First-principles data

fcc gold(111) surface (12.0 Å thick film) was studied in WC (remark: doubtful: it includes the strain energy of another functional's geometry), where its surface energy equals 1.03 J/m². As measured, Au (Fm-3m) has a mean surface energy of 1.41 J/m² (at melting point, in vacuum, zero creep).
The (100) surface of Cd5Se4Te in I-4m2 (8.9 Å film) was studied in GGA-PBE, where its E_vac − E_CBM equals 4.32 eV.
ordered In0.5Al0.5N(010) surface in No. 8 (5.0 Å thick film) was studied in BLYP+D3 (remark: doubtful: it includes the strain energy of another functional's geometry), where its surface energy equals 2.00 J/m².
ZnSiSb2(11-20) surface in No. 160 (10.7 Å thick film) was studied in GGA-PBE, where its surface energy equals 0.40 J/m².